Al-doped Σ5 (001) twist grain boundary of fcc Cu, substituted for Cu, areal solute concentration 3.13 atoms/nm²
functional: r²SCAN
minimum Al-Cu distance: 2.63 Å
Bader charge on the aluminum solute: 1.47 e
normal expansion relative to the clean grain boundary: 0.06 Å